SnSi4C (P3m1)
functional: rev-vdW-DF2
formation energy: 0.3 eV/atom